Compound  Space group  Theory  Result
CaMg5Bi4  P-3m1  r²SCAN+rVV10  Bader volume averaged over Ca sites 15.7 Å3; Bader volume averaged over Mg sites 8.2 Å3; Bader volume averaged over Bi sites 57.5 Å3
Mo<sub>2</sub>AgEuO<sub>8</sub>  I-4  DFT (r2SCAN)  Bader volume averaged over Ag sites 16.5 Å3; Bader volume averaged over Eu sites 15.0 Å3; Bader volume averaged over Mo sites 9.8 Å3; Bader volume averaged over O sites 13.4 Å3